- a-InGaZnO₄ (cooling rate 270 K/ps), O atom (bonded to 2 In and 1 Zn; 2.85 Å from the defect) at interstitial H (charge -1; as a hydroxyl; nearest metals Zn at 2.6 Å, Zn at 2.7 Å, Zn at 2.8 Å, In at 2.9 Å and In at 3.3 Å): DFT (r2SCAN) (remark: such values missed their lab check; a learned potential made the glass; metals trap two of the electrons, and in HSE06 such forms are almost never as stable as charge +1; includes a lasting rearrangement of the glass) nuclear quadrupole coupling constant C_Q of ¹⁷O 4.25 MHz, EFG asymmetry parameter η 0.28
- α-cristobalite SiO2(101) with 4.9 single silanols per nm², C atom (in C11H13Hf; bonded to 3 H and Hf) of the adsorbed product of the step O-H* + HfCp2Me2 → O-Hf(C5H5)2Me* + CH4, coverage 0.61 per nm²: HSE06 ΔSCF on r2SCAN+rVV10 geometries (remark: its lab check passed, but had no case like this; the product may have lower forms) C 1s binding energy (referenced to the vacuum level of the adsorbate-free surface, calibrated to one measured line) 288.88 eV